{"formula": "L12 In3Sc", "xc": "isotropic Eliashberg theory in r²SCAN", "isotropic Eliashberg T_c (r2SCAN) [K]": 1.2}